Calculated properties

r2SCAN meta-GGA run on an extra Br atom in amorphous Ti37Al27C36, in one cell, at the highest saddle of the easiest endless path, with nearby atoms Ti 2.43, Al 2.45, Al 2.52, Ti 2.77 Å away, without zero-point energy (remark: not checked against measurements; the glass itself settled at a site, which makes this unsure; a most stable site has a host atom moved to another place, and a lower one may have been missed; the chain of hops may not join up in DFT; for H in metallic glasses such barriers are mostly above the measured ones; a learned potential made the glass) finished: diffusion activation energy ED = 3.36 eV
LAK on r²SCAN geometries run on cubic SiC (3C, F-43m) doped with 7.6×10²⁰ cm⁻³ O (1.56% of the Si sites), ordered neutral dopants, lattice constants fixed at pristine r2SCAN values, dopant site symmetry mm2, SOC neglected (remark: not checked against measurements) finished: doped-to-undoped conduction band velocity ratio at the filling level for one electron per dopant, corrected for supercell band folding = 0.94, spectral weight of the unfolded conduction band at the level corresponding to one electron per dopant = 93 %, O-derived fraction of the conduction band (CB) at the nominal Fermi level for one electron per impurity = 1.0 %, percentage contribution of the replaced atom to the undoped conduction band, at the level it would fill to if each dopant gave one electron = 1.2 %
LAK on r²SCAN geometries run on amorphous oxide with a metal composition of In:Ga:Zn = 1:3:6, Zn atom (bonded to 4 O; 2.91 Å from the defect) at an O vacancy holding one H (charge +1; as H on metal; the missing O was bonded to 1 Ga and 3 Zn; nearest metals Zn at 1.8 Å, Zn at 1.8 Å, Zn at 2.7 Å, Zn at 2.9 Å and Ga at 2.9 Å) (remark: such values missed their lab check; a learned potential made the glass; includes a lasting rearrangement of the glass; the sign means little, as η is near 1) finished: C_Q(⁶⁷Zn) = -12.2 MHz
HSE06 + transition-state theory with r²SCAN prefactors run on interstitial H in amorphous InGaZnO4 of low density (4.75 g/cm³), 168-atom sample no. 3 (remark: a learned potential made the glass; the activation energy is too high, to judge by measurements) finished: log10 of the defect diffusion coefficient in cm²/s for charge state +1 at 100 °C = -22.6, log10 of the defect diffusion coefficient in cm²/s for charge state +1 at 200 °C = -18.1, log10 of the defect diffusion coefficient in cm²/s for charge state +1 at 300 °C = -15.3, log10 of the defect diffusion coefficient in cm²/s for charge state +1 at 400 °C = -13.2
r2SCAN meta-GGA run on Ge segregated to the (21-31) twin boundary of hcp Ru, solute on the Ru site 1.4 Å away from the interface plane, boundary area of 0.93 nm² per solute atom (remark: this method missed its lab check) finished: segregation energy from substitutional solution in bulk ruthenium (negative when the solute is bound) = -0.71 eV
rev-vdW-DF2 run on SiH3N(CH3)2 on Ni/Si-terminated NiSi(111) in the presence of preadsorbed chlorine (6.9 × 10¹⁴ atoms/cm²), simulation cell of 1.16 nm² in the surface plane (remark: this method missed its lab check on clean surfaces; an adsorbed state may be short-lived; it may split as it lands) finished: change in E_ads with respect to the pristine surface (positive = less strongly bound) = 0.48 eV
DFT (PBEsol) run on hydroxylated α-cristobalite SiO2(101) (single silanols, 4.9 OH/nm²), band of the bend of OH bonded to C and Hf (mixed with the wag of CH2 bonded to C and O; twist of CH2 bonded to C and O; the higher in wavenumber of 2 such; one mode per cell) at the reacting site after the step O-HfCl3* + glycol → O-HfCl2(OCH2CH2OH)* + HCl (earlier: HfCl4 binds at O-H and loses Cl as HCl), lateral cell size 1.6 nm² (remark: not checked against measurements; another conformer than in r2SCAN+rVV10; the product may have lower forms) finished: IR intensity per cell with the field normal to the surface = 10 km/mol
r2SCAN meta-GGA run on In-Ga-O in the amorphous phase (In:Ga at. ratio 1:1), O atom (bonded to 3 Ga at 1.85 to 1.95 Å), non-defective cell, melt-quench realization 7 (remark: such values missed their lab check; a learned potential made the glass) finished: electric quadrupole coupling constant C_Q of the O-17 nucleus = 7.17 MHz, quadrupole asymmetry parameter η = 0.19
r2SCAN meta-GGA run on m-ZrO2, titanium–magnesium complex (Ti_{Zr}–Mg_{Zr}), in the q = 0 charge state finished: Bader atomic charge at a single O site (distance to defect centre: 3.0 Å) = -0.78 e, Bader atomic charge at a single O site (distance to defect centre: 3.2 Å) = -1.31 e, Bader atomic charge at a single O site (distance to defect centre: 3.3 Å) = -1.34 e, Bader atomic charge at a single O site (distance to defect centre: 3.6 Å) = -1.33 e, Bader atomic charge at a single Zr site (distance to defect centre: 3.8 Å) = 2.66 e, Bader atomic charge at a single O site (distance to defect centre: 3.8 Å) = -1.36 e
r²SCAN on HSE06 geometries run on 4H-SiC, vacancy–scandium complex (V_{C}–Sc_{Si}), 4H polytype, charge 0, spin 1/2, on the hexagonal site of C and the quasi-cubic site of Si, about Cs symmetry, nucleus: Si with 3 C at 1.85 to 1.90 Å, 3.23 Å from the atom with the most spin, mean of 2 alike (remark: the isotropic part lacks core polarization) finished: isotropic ²⁹Si hyperfine parameter A_iso = -48.0 MHz, b(²⁹Si) (A∥ = a + 2b) = -8.02 MHz
DD-PBE0 on HSE06 geometries run on wurtzite GaN (P63mc), Zn on Ga's site next to Zn on Ga's site, charge -1, spin 1/2, about Cs symmetry, nucleus: Zn with 4 N at 1.99 to 2.06 Å, part of the defect, 2.06 Å from the atom with the most spin, mean of 2 alike (remark: the isotropic part lacks core polarization) finished: isotropic hyperfine coupling constant of ⁶⁷Zn = -34.6 MHz, axial component (A∥ − A_iso)/2 of the ⁶⁷Zn hyperfine tensor = 6.04 MHz
HSE06 on r²SCAN+rVV10 geometries run on AlN (wurtzite), Ca content 8.33% and Ti content 8.33% of cation sites, (0001) film biaxially strained by +1%, one Al40Ca4Ti4N48 SQS, P reversal in 48 f.u., lowest path found, path unconstrained finished: calculated band gap Eg (at the transition state) = 3.06 eV
RPBE on rescaled r²SCAN geometries run on Ni3Al (#221), N trapped at a vacancy of Ni, 5 Ni in the N coordination shell, counting Ni vacancy formation relative to pure Ni, N supplied by NH3 with loss of H2 (remark: not checked against measurements; run without spin, though r2SCAN would give the crystal moments) finished: solution energy without ZPE correction = 2.13 eV, ZPE-corrected solution energy (ZPE from r2SCAN) = 1.74 eV
optB88-vdW//rev-vdW-DF2 run on Rh(CH2CHCH2)(CO)* dissociating into Rh(CH2CHCH2)* and CO* on Si-terminated RhSi (MnP type) (011) (indexed with b < a < c) precovered with 15.2 Si per square nanometre, simulation cell of 1.58 nm² in the surface plane (remark: the same calculation in rev-vdW-DF2 missed its lab check on clean surfaces' barriers; the surface itself rearranges) finished: Ea from the adsorbed reactant = 0.31 eV, Ea of the reverse step, with the products adsorbed apart as the reference = 0.51 eV
TASK on r²SCAN+rVV10 geometries run on a shorted capacitor of polar (Pca21) Hf0.5Zr0.5O2 (001) between Ti-ended TiN(111) electrodes, 10 cation planes thick, ordered alloy, rock-salt TiN strained to fit the film, abrupt single-domain model, polarization counted from cubic fluorite (remark: not checked against measurements; the film became distorted at an interface) finished: Ez in the film (+z along the out-of-plane polarization) = -2.7 MV/cm
rev-vdW-DF2 on r²SCAN+rVV10 geometries run on amorphous Si46N32C26H28 (SiCN:H, [H] = 21 at.%), reaction Si-H + H2 → Si-H + H2 of one molecule with one Si-H bond, reaction at Si having 1 Si–H, 1 Si–N and 2 Si–C bonds, cleaving a representative 1.49 Å bond to H that is coordinated to 1 Si (remark: the same calculation in r2SCAN+rVV10 missed its lab check on reaction energies; the glass is a bond-switching model; this glass's gap and easiest reactions may be those of defects; an exchange, so it measures only a rearrangement of the glass) finished: reaction energy (relative to the gas-phase molecule and pristine glass, by-product in the gas phase, negative if exothermic) = 0.00 eV
LAK on r²SCAN geometries run on amorphous oxide with a metal composition of In:Ga:Zn = 1:2:1, O atom (bonded to 2 Ga and 2 Zn; 2.86 Å from the defect) at an O vacancy holding one H (charge -1; as H on metal; the missing O was bonded to 1 In and 2 Ga; nearest metals Ga at 1.9 Å, In at 2.0 Å, Ga at 2.5 Å, Zn at 2.7 Å and In at 3.1 Å) (remark: such values missed their lab check; a learned potential made the glass; metals trap two of the electrons, and in HSE06 such forms are almost never as stable as charge +1; includes a lasting rearrangement of the glass) finished: electric quadrupole coupling constant C_Q of the O-17 nucleus = -1.41 MHz
HSE06 hybrid DFT run on monoclinic Ga2O3, magnesium–carbon complex (Mg_{Ga}–C_{O}), charge +2, spin 1/2, on the O site with 3 Ga at a mean 1.91 Å and the Ga site with 6 O at a mean 2.00 Å, about C1 symmetry, nucleus: Ga with 3 O at 1.81 to 1.86 Å and 1 C at 2.01 Å, 2.01 Å from the atom with the most spin (remark: the isotropic part lacks core polarization) finished: isotropic hf interaction constant a of ⁶⁹Ga = 62.8 MHz, axial hyperfine coupling constant b of ⁶⁹Ga (with A∥ = a + 2b) = 15.3 MHz
binary-encounter-Bethe (BEB) theory on G0W0 levels//ωB97X-D3(BJ) run on gaseous SnH3Et, name: ethyltrihydridotin (remark: not checked against measurements) finished: total EI cross section (100 eV) = 10.8 Å², total EI cross section (200 eV) = 8.13 Å², total EI cross section (500 eV) = 4.58 Å², total EI cross section (1000 eV) = 2.73 Å²
transition-state theory with Eckart tunneling on ωB97M-V//ωB97X-D3(BJ) run on ligand exchange between VCl4 and SiH3N(CH3)2 to give V(N(CH3)2)Cl3 and SiH3Cl in the gas phase (remark: not checked against measurements) finished: log10 of the per-collision reaction probability at 100 °C in the high-pressure limit = -9.8, log10 of the per-collision reaction probability at 200 °C in the high-pressure limit = -9.1, log10 of the per-collision reaction probability at 300 °C in the high-pressure limit = -8.6, log10 of the per-collision reaction probability at 400 °C in the high-pressure limit = -8.2
DD-PBE0 on HSE06 geometries run on hafnon (HfSiO4), yttrium–silicon complex (Y_{Hf}–Si_{Hf}), charge -2, spin 1/2, about C1 symmetry, nucleus: Si with 3 O at 1.70 to 1.75 Å, part of the defect and with the most spin finished: N↑ − N↓ in the atom's Voronoi cell = 0.629 electrons
PBE0-D3(BJ)//ωB97X-D3(BJ) run on gas-phase ligand exchange Pt(CH3)3Cp + AlCl3 → Pt(CH3)2CpCl + Al(CH3)Cl2 (remark: not checked against measurements; a lower saddle may exist) finished: enthalpy barrier at 298 K with respect to the free reactants on the singlet potential energy surface = 68.1 kJ mol⁻¹
HSE06 hybrid DFT run on cubic diamond (C), boron interstitial, μ_tot(q = +1) = 0 μB, μ_tot(q = 0) = 1 μB, q = +1 in a metastable atomic configuration finished: ε(+/0) − Ev = 1.17 eV, donor ionization energy (+/0) = 4.13 eV
r²SCAN+rVV10 run on clean (001)-oriented slab of monoclinic WO3, etch step CF4(g) → CF3 (on 1 O) + F (on 1 W) (CF4 breaking its C-F bond), lateral cell area of 1.08 nm² finished: qTS(W) of the reacting atom (Bader) = 3.22 e, qTS(O) of the reacting atom (Bader) = -0.91 e, qTS(C) of the reacting atom (Bader) = 2.67 e, qTS(F) of the reacting atom (Bader) = -0.71 e